Relaxed structures from a DFT study of Fe on Sn's site in Zn2SnO4 (P4122)

They can include metastable forms and reference structures, such as a clean host or a free molecule. Learned potentials proposed many of the starting structures, and made any amorphous part.

A periodic cell (FeO64Sn15Zn32, charge +4), relaxed in HSE06 with forces of up to 0.12 eV/Å left:
112
Lattice="6.133 6.133 -8.6148 6.133 -6.133 -8.6148 -6.133 6.133 -8.6148" pbc="T T T"
Zn 4.74 6.128 -23.721
O 4.58 3.214 -21.609
O 4.569 6.05 -21.573
O 7.705 3.214 -21.458
Zn 6.137 4.705 -21.54
O 2.929 4.557 -19.48
Sn 7.585 3.067 -19.369
O 6.212 4.555 -19.439
O 6.238 1.559 -19.32
O 9.057 1.564 -19.306
O 2.918 7.718 -19.292
O 2.987 1.574 -19.121
Zn 4.574 4.548 -18.334
O 7.685 0.078 -17.263
O 4.378 0.207 -17.251
O 1.698 2.854 -17.28
O 7.718 2.93 -17.319
O 1.567 6.214 -17.255
O 1.572 9.075 -17.322
O 10.71 0.086 -17.194
O 1.754 0.209 -17.221
Zn 0.021 1.411 -17.216
Zn 6.11 1.415 -17.247
Sn 9.2 1.441 -17.225
Fe 3.066 1.452 -17.235
O 4.434 2.852 -17.183
O 4.557 6.211 -17.201
Sn 3.067 7.608 -17.24
Zn 1.57 4.546 -16.133
Zn 7.68 4.56 -16.135
O 3.149 1.564 -15.345
O 6.006 1.551 -15.169
O 9.331 1.587 -15.163
O 3.208 7.73 -15.181
Zn 4.713 -0.004 -15.097
O -0.1 1.582 -15.145
Sn -1.464 3.074 -15.091
Sn 4.66 3.056 -15.132
O 6.027 4.544 -15.053
Zn 4.743 6.135 -15.063
Zn -1.386 6.151 -15.052
O -0.076 7.713 -15.145
Sn -1.432 9.21 -15.081
O 3.227 -1.572 -14.977
O 6.044 -1.557 -15.032
O 9.349 -1.586 -14.973
O 3.198 4.543 -14.982
O -0.061 4.57 -14.998
O -0.059 10.703 -15.037
Zn 1.523 1.556 -14.07
Zn 1.545 7.729 -14.06
Zn 7.647 1.564 -14.047
O 4.532 3.148 -13.058
O 4.579 -2.921 -12.997
O 4.562 -0.079 -12.966
O -1.554 3.236 -13.003
O 4.522 6.045 -12.958
Sn 3.075 -1.467 -12.917
Sn 9.199 -1.472 -12.921
Zn 6.134 -1.436 -12.911
O 1.567 -0.079 -12.913
O 7.694 -0.091 -12.902
O 7.714 3.208 -12.855
Sn 3.088 4.622 -12.927
Zn -0.044 4.668 -12.908
Zn 6.136 4.736 -12.944
O 1.529 6.039 -12.904
O -1.558 6.056 -12.944
O 7.731 -2.947 -12.803
O 1.561 3.204 -12.848
Zn -1.551 1.562 -11.819
Zn 4.582 1.551 -11.821
Zn -1.518 7.67 -11.792
O 2.926 -1.574 -10.871
O -3.229 4.565 -10.869
O 2.905 4.55 -10.878
O 6.236 -1.588 -10.799
Zn 1.381 -0.004 -10.766
Zn 7.515 0.001 -10.772
Sn 1.429 3.057 -10.774
Sn 7.567 3.069 -10.797
O 0.066 4.569 -10.823
O 6.217 4.577 -10.821
O 6.259 -4.57 -10.683
Sn 7.613 -3.07 -10.717
O 0.073 1.565 -10.71
O 2.915 1.578 -10.672
O 6.212 1.569 -10.711
Zn 1.403 6.114 -10.701
Zn 4.588 -1.566 -9.712
Zn -1.597 4.603 -9.734
Zn 4.585 4.601 -9.71
O 1.565 2.918 -8.7
O 1.571 0.08 -8.644
O 4.574 0.084 -8.579
Zn -0.001 1.417 -8.614
Zn 6.134 1.432 -8.623
Sn 3.066 1.466 -8.614
O 4.554 -3.193 -8.529
O -1.575 2.944 -8.54
O 4.566 2.921 -8.542
Zn -4.543 4.604 -7.512
Zn 1.552 4.59 -7.52
O 3.22 1.594 -6.562
O -0.081 1.57 -6.524
Sn -1.43 3.068 -6.46
O 3.215 -1.561 -6.369
Zn 1.555 1.551 -5.409
Sn 3.049 -1.427 -4.318
O 1.568 -0.054 -4.26
Zn -1.515 1.534 -3.193
Zn 1.415 0.003 -2.155

A periodic cell (FeO64Sn15Zn32, charge -4, net moment 4 μB), relaxed in HSE06 with forces of up to 0.15 eV/Å left:
112
Lattice="6.133 6.133 -8.6148 6.133 -6.133 -8.6148 -6.133 6.133 -8.6148" pbc="T T T"
Zn 4.753 6.136 -23.701
O 6.062 4.561 -23.632
O 4.551 3.21 -21.633
O 4.56 6.067 -21.597
Zn 6.13 4.751 -21.54
O 7.718 3.201 -21.443
Zn 4.575 7.69 -20.466
O 2.937 4.571 -19.479
O 2.901 1.578 -19.374
O 6.204 1.569 -19.364
Sn 7.564 3.067 -19.379
O 6.205 4.571 -19.446
O 9.063 1.587 -19.296
O 2.931 7.711 -19.297
Zn 4.577 4.542 -18.286
O 7.697 0.087 -17.294
Zn 6.018 1.378 -17.271
O 7.73 2.944 -17.329
O 1.524 2.963 -17.318
O 1.565 6.206 -17.282
O 1.579 9.049 -17.324
O 4.586 0.014 -17.162
O 10.701 0.088 -17.171
Zn 0.112 1.38 -17.194
Fe 3.064 1.415 -17.233
Sn 9.199 1.447 -17.232
O 4.566 6.205 -17.184
Sn 3.066 7.567 -17.232
O 4.604 2.961 -17.148
Zn 1.554 4.543 -16.179
Zn 7.662 4.568 -16.148
O 9.335 1.588 -15.168
O 3.201 7.71 -15.168
Zn 4.664 0.022 -15.146
O -0.073 1.571 -15.101
O 3.232 1.576 -15.089
O 6.066 1.567 -15.134
Sn 4.657 3.036 -15.123
Sn -1.433 3.068 -15.085
Zn -1.386 6.135 -15.076
Zn 4.749 6.119 -15.082
O -0.072 7.707 -15.129
Sn -1.441 9.206 -15.075
O 6.055 -1.571 -15.013
O 9.326 -1.578 -14.992
O -0.073 4.571 -15.018
O 3.195 4.569 -14.987
O 6.048 4.553 -15.013
Zn 1.604 1.555 -14.032
Zn 7.665 1.554 -14.02
Zn 1.557 7.69 -13.998
O 4.542 -2.941 -13.011
O 4.567 -0.082 -12.965
O -1.586 3.201 -13.021
O 4.56 3.222 -13.019
O -1.568 6.062 -12.983
O 4.557 6.072 -12.976
Sn 3.069 -1.436 -12.924
Zn 6.135 -1.385 -12.927
Sn 9.196 -1.438 -12.923
O 1.567 -0.071 -12.866
O 7.708 -0.06 -12.874
Sn 3.07 4.694 -12.928
Zn 6.13 4.747 -12.923
Zn 0.001 4.752 -12.925
O 1.573 6.067 -12.868
O 7.706 -2.91 -12.831
O 1.581 3.209 -12.832
O 7.722 3.193 -12.838
Zn 4.579 1.564 -11.88
Zn -1.605 7.689 -11.818
O 2.934 -1.583 -10.86
O -3.185 4.52 -10.874
O 2.939 4.554 -10.858
O 6.216 -1.58 -10.838
Zn 1.385 0.001 -10.774
Zn 7.515 -0.013 -10.768
Sn 1.44 3.072 -10.774
Sn 7.571 3.067 -10.773
O 0.07 4.56 -10.834
O 6.211 4.563 -10.836
Zn 1.38 6.136 -10.763
O 6.2 -4.566 -10.716
Sn 7.607 -3.097 -10.727
O 0.071 1.573 -10.721
O 2.932 1.587 -10.682
O 6.199 1.568 -10.727
Zn 4.602 -1.565 -9.703
Zn -1.555 4.608 -9.67
Zn 4.603 4.606 -9.694
O 1.567 0.072 -8.668
O 1.581 2.938 -8.707
O -4.584 6.151 -8.686
O 4.565 0.072 -8.567
Zn -0.004 1.389 -8.615
Sn 3.066 1.441 -8.618
Zn 6.136 1.39 -8.62
O 4.535 -3.189 -8.521
O -1.579 2.916 -8.526
O 4.55 2.938 -8.528
Zn -4.578 4.609 -7.565
Zn 1.529 4.606 -7.541
O 3.2 1.587 -6.553
O -0.067 1.567 -6.508
Sn -1.439 3.067 -6.462
O 3.197 -1.583 -6.376
O -2.95 4.519 -6.362
Zn 1.553 1.565 -5.356
Sn 3.064 -1.435 -4.312
O 1.565 -0.082 -4.27
Zn -1.533 1.553 -3.215
Zn 1.467 0.023 -2.089

A periodic cell (FeO64Sn15Zn32, net moment 2 μB), relaxed in HSE06:
112
Lattice="6.133 6.133 -8.6148 6.133 -6.133 -8.6148 -6.133 6.133 -8.6148" pbc="T T T"
Zn 4.738 6.131 -23.695
O 4.553 3.196 -21.627
O 4.558 6.055 -21.591
Zn 6.138 4.754 -21.542
O 7.725 3.205 -21.444
Zn 4.572 7.685 -20.465
O 2.936 4.549 -19.477
Sn 7.583 3.066 -19.382
O 6.208 4.556 -19.429
O 6.219 1.571 -19.332
O 9.076 1.586 -19.292
O 2.922 7.721 -19.293
O 2.976 1.574 -19.152
Zn 4.568 4.553 -18.304
O 7.688 0.081 -17.283
Zn 6.075 1.386 -17.26
O 1.694 2.864 -17.288
O 7.713 2.931 -17.326
O 1.576 6.205 -17.276
O 1.591 9.087 -17.324
O 10.709 0.081 -17.182
O 1.729 0.181 -17.249
O 4.401 0.182 -17.218
Zn 0.057 1.386 -17.204
Sn 9.198 1.441 -17.233
Fe 3.066 1.479 -17.233
O 4.439 2.865 -17.176
O 4.556 6.204 -17.188
Zn 0.002 7.515 -17.227
Sn 3.067 7.582 -17.231
Zn 1.564 4.553 -16.161
Zn 7.678 4.578 -16.161
O 3.156 1.575 -15.313
O 6.026 1.559 -15.159
O 9.322 1.586 -15.174
O 3.21 7.72 -15.171
Zn 4.68 0.007 -15.122
O -0.087 1.571 -15.132
Sn 4.648 3.046 -15.122
Sn -1.451 3.067 -15.082
O 6.033 4.535 -15.058
Zn -1.385 6.136 -15.075
Zn 4.748 6.126 -15.082
O -0.068 7.704 -15.126
Sn -1.429 9.2 -15.079
O 3.212 -1.584 -14.981
O 9.338 -1.589 -14.983
O 3.195 4.549 -14.989
O -0.076 4.556 -15.036
O -0.061 10.701 -15.046
Zn 1.565 1.549 -14.052
Zn 7.653 1.543 -14.02
Zn 1.56 7.685 -13.999
O 4.564 -2.934 -13.011
O 4.558 -0.068 -12.985
O -1.593 3.204 -13.02
O 4.527 3.177 -13.049
O 4.566 6.049 -12.972
O -1.582 6.066 -12.961
Sn 3.074 -1.441 -12.922
Zn 6.13 -1.391 -12.918
Sn 9.198 -1.45 -12.922
O 1.581 -0.067 -12.889
O 7.699 -0.084 -12.879
Sn 3.067 4.683 -12.93
Zn 6.134 4.741 -12.932
Zn -0.006 4.753 -12.923
O 1.574 6.054 -12.873
O 7.738 -2.956 -12.801
O 1.579 3.196 -12.838
O 7.7 3.199 -12.84
Zn 4.571 1.551 -11.849
Zn -1.566 7.682 -11.798
O 2.936 -1.581 -10.865
O -3.213 4.548 -10.87
O 2.927 4.544 -10.867
O 6.232 -1.599 -10.793
Zn 1.384 0.003 -10.775
Zn 7.518 -0.007 -10.767
Sn 1.428 3.067 -10.771
Sn 7.565 3.066 -10.773
O 0.06 4.569 -10.805
O 6.221 4.578 -10.804
Zn 1.394 6.131 -10.77
O 6.239 -4.573 -10.691
Sn 7.617 -3.088 -10.728
O 0.067 1.571 -10.724
O 2.924 1.588 -10.677
O 6.202 1.57 -10.72
Zn 4.587 -1.555 -9.689
Zn -1.592 4.632 -9.688
Zn 4.582 4.584 -9.693
O 1.573 0.077 -8.668
O 1.583 2.933 -8.711
O 4.559 0.076 -8.568
Zn -0.003 1.382 -8.622
Sn 3.067 1.446 -8.617
O 4.552 -3.202 -8.524
O 4.55 2.934 -8.525
O -1.592 2.954 -8.527
Zn -4.543 4.632 -7.548
Zn 1.55 4.584 -7.543
O 3.208 1.587 -6.557
O -0.07 1.571 -6.516
Sn -1.434 3.066 -6.463
O 3.196 -1.582 -6.371
O -0.089 4.579 -6.432
Zn 1.561 1.551 -5.386
Sn 3.058 -1.442 -4.314
O 1.574 -0.069 -4.251
Zn -1.52 1.543 -3.216
Zn 1.451 0.007 -2.113

A periodic cell (FeO64Sn15Zn32, charge +4), relaxed in DD-RSH-CAM with forces of up to 0.16 eV/Å left:
112
Lattice="6.133 6.133 -8.6148 6.133 -6.133 -8.6148 -6.133 6.133 -8.6148" pbc="T T T"
Zn 4.704 6.133 -23.698
O 6.043 4.553 -23.615
O 4.542 3.199 -21.616
O 4.555 6.047 -21.579
Zn 6.112 4.695 -21.5
O 7.741 3.188 -21.433
Zn 4.569 7.685 -20.452
O 2.935 4.548 -19.487
Sn 7.605 3.051 -19.379
O 6.231 4.54 -19.413
O 6.248 1.57 -19.342
O 9.084 1.582 -19.28
O 2.916 7.755 -19.272
O 2.956 1.536 -19.126
Zn 4.571 4.6 -18.351
Fe 3.144 1.548 -17.351
O 7.718 0.076 -17.293
Zn 6.126 1.348 -17.283
O 1.681 2.873 -17.35
O 7.709 2.922 -17.332
O 1.586 6.226 -17.281
O 1.59 9.074 -17.317
O 10.741 0.131 -17.174
O 4.455 0.229 -17.248
Sn 9.198 1.447 -17.235
Zn -0.002 1.555 -17.192
O 4.566 6.226 -17.199
Zn 0.017 7.574 -17.225
Sn 3.085 7.61 -17.241
O 4.388 2.873 -17.106
O 1.913 0.376 -16.621
Zn 1.564 4.527 -16.166
Zn 1.576 10.513 -15.955
O 2.625 1.082 -15.638
Zn 4.712 -0.073 -15.189
O 5.938 1.556 -15.16
O 9.286 1.611 -15.19
O 3.225 7.708 -15.195
O -0.175 1.602 -15.113
Sn -1.513 3.09 -15.07
Sn 4.808 3.172 -15.133
O 6.103 4.629 -15.069
Zn -1.382 6.152 -15.058
Zn 4.752 6.183 -15.054
O -0.075 7.727 -15.132
Sn -1.453 9.201 -15.058
O 9.345 -1.596 -14.969
O 3.217 4.453 -15
O -0.093 4.555 -15.042
Zn 7.649 1.547 -14.01
Zn 1.565 7.65 -13.987
Zn 1.29 1.509 -13.876
O 4.541 3.154 -13.108
O 4.582 -2.943 -13.01
O 4.528 -0.077 -13.032
O -1.602 3.219 -13.016
O 4.564 6.011 -12.986
O -1.575 6.056 -12.978
Sn 3.087 -1.48 -12.904
Zn 6.13 -1.394 -12.938
Sn 9.195 -1.437 -12.922
O 1.561 -0.129 -12.864
O 7.696 -0.085 -12.876
Sn 3.076 4.634 -12.944
Zn -0.003 4.725 -12.919
Zn 6.15 4.75 -12.924
O 1.593 5.999 -12.9
O 7.752 -2.945 -12.791
O 1.581 3.166 -12.833
O 7.701 3.231 -12.83
Zn 4.591 1.534 -11.872
Zn -1.495 7.667 -11.837
Zn 4.604 7.66 -11.828
O 2.935 -1.587 -10.865
O 2.945 4.515 -10.895
O -3.246 4.608 -10.868
O 6.234 -1.569 -10.811
Zn 1.409 -0.007 -10.765
Zn 7.517 0.03 -10.794
Sn 1.449 3.071 -10.779
Sn 7.58 3.099 -10.777
O 0.087 4.562 -10.828
O 6.259 4.62 -10.79
Zn 1.439 6.125 -10.787
O 6.283 -4.575 -10.662
Sn 7.608 -3.045 -10.741
O 0.1 1.573 -10.724
O 2.939 1.582 -10.671
O 6.218 1.608 -10.708
Zn 4.587 -1.566 -9.715
Zn 4.594 4.631 -9.693
Zn -1.576 4.652 -9.709
O 1.612 0.109 -8.675
O 1.589 2.926 -8.722
O 4.578 0.097 -8.569
Zn 0.012 1.431 -8.63
Sn 3.087 1.497 -8.632
O 4.535 -3.176 -8.509
O 4.564 2.946 -8.513
O -1.589 2.955 -8.52
Zn 1.609 -1.546 -7.574
Zn 1.561 4.593 -7.539
O 3.225 1.59 -6.587
O -0.061 1.582 -6.541
O 3.209 -1.552 -6.367
Sn -1.418 3.046 -6.446
O -0.086 4.556 -6.433
O -2.897 4.489 -6.334
Zn 1.57 1.573 -5.419
Sn 3.069 -1.441 -4.32
O 1.594 -0.067 -4.311
Zn 1.415 0.06 -2.333

A periodic cell (FeO64Sn15Zn32, charge +4, net moment 4 μB), relaxed in DD-RSH-CAM with forces of up to 0.14 eV/Å left:
112
Lattice="6.133 6.133 -8.6148 6.133 -6.133 -8.6148 -6.133 6.133 -8.6148" pbc="T T T"
Zn 4.719 6.132 -23.713
O 6.037 4.548 -23.614
O 4.526 3.198 -21.637
O 4.555 6.056 -21.601
Zn 6.1 4.703 -21.499
O 7.729 3.176 -21.445
Zn 4.554 7.675 -20.454
O 2.934 4.536 -19.498
Sn 7.573 3.046 -19.4
O 6.226 4.539 -19.427
O 2.886 1.562 -19.34
O 6.181 1.566 -19.264
O 9.049 1.575 -19.277
O 2.918 7.752 -19.271
Zn 4.595 4.654 -18.353
Fe 3.179 1.75 -17.5
O 1.606 2.896 -17.378
O 4.419 0.082 -17.306
O 7.673 0.117 -17.263
O 7.734 2.949 -17.333
O 1.57 6.244 -17.278
O 1.624 9.085 -17.31
O 10.738 0.129 -17.191
Sn 9.196 1.435 -17.232
Zn 6.224 1.534 -17.19
O 4.567 6.211 -17.162
Sn 3.09 7.567 -17.231
Zn 0.099 7.66 -17.171
O 4.572 2.947 -17.09
O 1.993 0.254 -16.493
Zn 1.519 4.587 -16.185
Zn 1.574 10.405 -15.874
O 2.616 0.971 -15.613
O -0.138 1.606 -15.161
O 9.302 1.625 -15.194
O 3.218 7.724 -15.179
O 5.935 1.575 -15.15
Sn -1.492 3.101 -15.086
Sn 4.823 3.227 -15.102
O -0.114 4.58 -15.054
Zn 4.772 6.198 -15.057
O -0.073 7.729 -15.129
Sn -1.46 9.211 -15.061
O 3.28 -1.605 -14.952
O 9.344 -1.59 -14.987
Zn 4.875 -0.061 -14.96
O 3.187 4.423 -15
O 6.139 4.652 -15.033
Zn -1.334 6.191 -14.904
Zn 7.711 1.553 -13.966
Zn 1.581 7.638 -13.976
Zn 1.175 1.495 -13.752
O 4.545 3.165 -13.09
O 4.566 -2.944 -13.014
O 4.538 -0.083 -12.979
O -1.608 3.204 -13.036
O 4.549 6.013 -13
Sn 3.074 -1.479 -12.906
Zn 6.148 -1.425 -12.912
Sn 9.194 -1.43 -12.938
O 7.696 -0.079 -12.871
Sn 3.063 4.645 -12.941
Zn 0.002 4.711 -12.911
Zn 6.143 4.762 -12.905
O -1.572 6.029 -12.92
O 1.583 6.005 -12.88
O 7.73 -2.926 -12.846
O 1.559 -0.139 -12.842
O 1.568 3.174 -12.824
O 7.697 3.22 -12.822
Zn -1.537 7.687 -11.86
Zn 4.558 7.651 -11.862
Zn 4.588 1.551 -11.837
O 2.915 -1.618 -10.881
O 2.943 4.526 -10.894
O -3.238 4.582 -10.879
Sn 7.579 -3.047 -10.819
O 6.224 -1.576 -10.84
Zn 1.402 -0.01 -10.753
Zn 7.514 0.023 -10.762
Sn 1.452 3.073 -10.77
Sn 7.58 3.09 -10.762
O 0.089 4.55 -10.821
O 6.271 4.627 -10.783
Zn 1.39 6.122 -10.769
O 6.237 -4.567 -10.694
O 0.093 1.581 -10.742
O 2.945 1.607 -10.662
O 6.203 1.607 -10.663
Zn 4.57 -1.707 -9.837
Zn -1.563 4.419 -9.803
Zn 4.596 4.614 -9.703
Zn 6.054 -4.529 -8.656
O 4.545 0.035 -8.733
O 1.621 0.129 -8.684
O 1.581 2.971 -8.723
Zn -0.001 1.395 -8.638
Sn 3.032 1.545 -8.629
O 4.515 -3.184 -8.53
O -1.584 2.917 -8.512
O 4.572 2.911 -8.509
Zn 1.623 -1.492 -7.579
Zn 1.563 4.605 -7.545
O 3.266 1.539 -6.601
O -0.047 1.588 -6.537
Sn -1.41 3.042 -6.455
O 3.242 -1.522 -6.385
O -0.061 4.541 -6.416
Zn 1.579 1.567 -5.429
Sn 3.063 -1.459 -4.326
O 1.595 -0.081 -4.337
Zn 1.411 0.077 -2.371

A periodic cell (FeO64Sn15Zn32, charge +3, net moment 1 μB), relaxed in DD-RSH-CAM with forces of up to 0.20 eV/Å left:
112
Lattice="6.133 6.133 -8.6148 6.133 -6.133 -8.6148 -6.133 6.133 -8.6148" pbc="T T T"
Zn 4.709 6.141 -23.705
O 6.026 4.548 -23.61
O 4.529 3.187 -21.638
O 4.557 6.055 -21.598
Zn 6.103 4.697 -21.491
O 7.738 3.188 -21.445
Zn 4.553 7.681 -20.445
O 2.952 4.531 -19.5
Sn 7.586 3.06 -19.391
O 6.231 4.547 -19.42
O 2.902 1.521 -19.283
O 6.228 1.579 -19.337
O 9.072 1.589 -19.279
O 2.914 7.748 -19.275
Zn 4.596 4.622 -18.323
Fe 3.197 1.644 -17.425
O 1.683 2.851 -17.39
O 7.694 0.1 -17.282
Zn 6.105 1.391 -17.275
O 7.725 2.945 -17.338
O 1.598 6.227 -17.281
O 1.607 9.063 -17.311
O 10.73 0.138 -17.179
O 4.432 0.222 -17.232
Sn 9.178 1.448 -17.228
O 4.581 6.223 -17.171
Zn 0.094 7.606 -17.182
Sn 3.101 7.575 -17.236
O 4.541 2.97 -17.074
O 1.814 0.245 -16.418
Zn 1.557 4.56 -16.19
Zn 1.562 10.408 -15.894
O 2.514 0.947 -15.585
Zn 4.764 -0.076 -15.177
O 9.294 1.635 -15.191
O 3.229 7.708 -15.179
O -0.159 1.622 -15.14
O 5.951 1.566 -15.134
Sn -1.498 3.115 -15.086
Sn 4.849 3.212 -15.114
O -0.114 4.591 -15.08
Zn 4.771 6.189 -15.063
O -0.072 7.722 -15.131
Sn -1.457 9.207 -15.065
O 9.337 -1.596 -14.983
O 3.205 4.431 -14.994
O 6.147 4.658 -15.029
Zn -1.331 6.194 -14.865
Zn 7.666 1.544 -13.992
Zn 1.589 7.648 -13.975
Zn 1.159 1.507 -13.738
O 4.55 3.174 -13.091
O 4.576 -2.941 -13.011
O 4.529 -0.071 -13.045
O -1.599 3.212 -13.031
O 4.556 6.015 -12.993
Sn 3.079 -1.465 -12.925
Zn 6.136 -1.384 -12.948
Sn 9.202 -1.435 -12.932
O 7.705 -0.084 -12.874
Sn 3.068 4.644 -12.947
Zn -0.001 4.71 -12.888
Zn 6.148 4.761 -12.904
O -1.572 6.028 -12.902
O 1.585 6.003 -12.893
O 7.755 -2.944 -12.845
O 1.554 -0.131 -12.84
O 1.557 3.185 -12.816
O 7.702 3.218 -12.816
Zn 4.59 1.539 -11.874
Zn 4.581 7.657 -11.854
Zn -1.541 7.683 -11.82
O 2.937 -1.607 -10.893
O 2.947 4.53 -10.898
O -3.243 4.585 -10.86
Sn 7.622 -3.074 -10.809
O 6.254 -1.6 -10.85
Zn 1.404 -0.004 -10.756
Zn 7.528 0.01 -10.765
Sn 1.438 3.091 -10.761
Sn 7.574 3.087 -10.758
O 0.083 4.573 -10.8
O 6.264 4.623 -10.778
Zn 1.408 6.134 -10.786
O 6.249 -4.574 -10.685
O 0.098 1.585 -10.744
O 2.944 1.62 -10.671
O 6.206 1.594 -10.684
Zn 4.597 -1.728 -9.857
Zn -1.571 4.641 -9.685
Zn 4.592 4.623 -9.694
O 4.6 0.072 -8.817
O 1.631 0.129 -8.688
O 1.583 2.968 -8.718
Zn 6.079 -4.544 -8.641
Zn 0 1.408 -8.639
Sn 3.038 1.544 -8.637
O 4.528 -3.182 -8.529
O -1.593 2.949 -8.509
O 4.564 2.923 -8.508
Zn 1.622 -1.503 -7.588
Zn 1.554 4.611 -7.543
O 3.28 1.525 -6.607
O -0.043 1.588 -6.537
Sn -1.41 3.042 -6.453
O 3.237 -1.517 -6.369
O -0.078 4.556 -6.434
O -2.886 4.481 -6.337
Zn 1.582 1.559 -5.427
Sn 3.065 -1.464 -4.304
O 1.601 -0.081 -4.324
Zn 1.427 0.067 -2.348

A periodic cell (FeO64Sn15Zn32, charge +3, net moment 3 μB), relaxed in DD-RSH-CAM with forces of up to 0.20 eV/Å left:
112
Lattice="6.133 6.133 -8.6148 6.133 -6.133 -8.6148 -6.133 6.133 -8.6148" pbc="T T T"
Zn 4.71 6.146 -23.707
O 6.02 4.551 -23.605
O 4.527 3.195 -21.639
O 4.554 6.059 -21.594
Zn 6.099 4.698 -21.49
O 7.736 3.184 -21.448
Zn 4.556 7.685 -20.443
O 2.943 4.541 -19.494
Sn 7.58 3.052 -19.395
O 6.229 4.544 -19.42
O 2.908 1.54 -19.321
O 6.225 1.572 -19.333
O 9.069 1.585 -19.28
O 2.917 7.754 -19.27
Zn 4.594 4.633 -18.331
Fe 3.247 1.62 -17.468
O 1.62 2.867 -17.371
O 7.71 0.087 -17.283
Zn 6.133 1.366 -17.265
O 7.723 2.935 -17.34
O 1.589 6.233 -17.279
O 1.607 9.073 -17.304
O 10.737 0.142 -17.184
O 4.487 0.17 -17.177
Sn 9.183 1.445 -17.23
O 4.578 6.223 -17.168
Zn 0.092 7.619 -17.18
Sn 3.096 7.576 -17.233
O 4.538 2.967 -17.089
O 1.836 0.243 -16.483
Zn 1.539 4.553 -16.197
Zn 1.552 10.42 -15.889
O 2.456 0.967 -15.608
Zn 4.81 -0.088 -15.164
O 9.293 1.636 -15.19
O 3.225 7.708 -15.178
O -0.167 1.624 -15.134
O 5.967 1.574 -15.133
Sn -1.504 3.117 -15.081
Sn 4.856 3.21 -15.12
O -0.12 4.592 -15.07
Zn 4.771 6.188 -15.063
O -0.073 7.727 -15.131
Sn -1.462 9.206 -15.062
O 9.34 -1.593 -14.981
O 3.205 4.413 -14.999
O 6.146 4.658 -15.035
Zn -1.335 6.197 -14.871
Zn 7.676 1.552 -13.982
Zn 1.587 7.643 -13.974
Zn 1.173 1.494 -13.755
O 4.528 -0.071 -13.05
O 4.553 3.17 -13.097
O 4.568 -2.944 -13.012
O -1.602 3.213 -13.026
Sn 3.07 4.639 -12.951
O 4.556 6.012 -12.999
Sn 3.078 -1.466 -12.92
Zn 6.139 -1.387 -12.94
Sn 9.198 -1.432 -12.929
O 7.705 -0.077 -12.869
Sn -3.065 4.676 -12.912
Zn 0 4.709 -12.89
Zn 6.147 4.759 -12.905
O -1.57 6.03 -12.907
O 1.589 5.997 -12.897
O 7.746 -2.934 -12.833
O 1.553 -0.137 -12.836
O 1.564 3.176 -12.823
O 7.707 3.224 -12.808
Zn 4.593 1.539 -11.875
Zn 4.574 7.653 -11.859
Zn -1.528 7.692 -11.848
O 2.929 -1.609 -10.89
O 6.241 -1.584 -10.851
O 2.947 4.522 -10.902
O -3.24 4.596 -10.851
Sn 7.61 -3.057 -10.791
Zn 1.403 -0.008 -10.755
Zn 7.523 0.023 -10.764
Sn 1.441 3.083 -10.766
Sn 7.579 3.094 -10.75
O 0.089 4.564 -10.804
O 6.266 4.626 -10.778
Zn 1.415 6.127 -10.79
O 6.247 -4.568 -10.697
O 0.099 1.58 -10.741
O 2.948 1.615 -10.668
O 6.203 1.605 -10.68
Zn 4.587 -1.72 -9.854
Zn -1.553 4.624 -9.669
Zn 4.591 4.627 -9.699
O 4.589 0.071 -8.805
O 1.632 0.125 -8.686
O 1.584 2.966 -8.72
Zn 6.07 -4.523 -8.644
Zn 0.002 1.407 -8.636
Sn 3.037 1.544 -8.636
O 4.514 -3.173 -8.526
O -1.587 2.939 -8.504
O 4.562 2.927 -8.507
Zn 1.622 -1.51 -7.588
Zn 1.561 4.602 -7.539
O 3.273 1.529 -6.608
O -0.044 1.584 -6.532
O 3.232 -1.514 -6.366
Sn -1.413 3.037 -6.449
O -0.061 4.533 -6.416
O -2.89 4.489 -6.338
Zn 1.579 1.568 -5.418
O 1.597 -0.079 -4.325
Zn 1.42 0.073 -2.353
